Computed values

SevenNet-0 (machine-learned potential) run on Nb4Co7Cu intermetallic (space group P2/m), +1.5% axial strain in the [001] direction finished: E_strain = 1.059 meV per atom, axial stress under uniaxial loading (tensile positive) = 1.743 GPa
optB88-vdW run on lanthanum silver tantalum oxide (LaAgTa2O7) (space group I-4m2), -2% axial strain in the [110] direction finished: hole conductivity effective mass (directional harmonic mean) = 3.383 mₑ
HSE03 run on GaIn2P2Sb (space group P3m1) finished: calculated energy gap = 0.59 eV
GFN1-xTB (tight binding) run on Mo2SSe3, sheet, -3% uniaxial strain along a shortest lattice vector finished: E_strain = 7.358 meV per atom, uniaxial stress (tension positive) = -2.538 N/m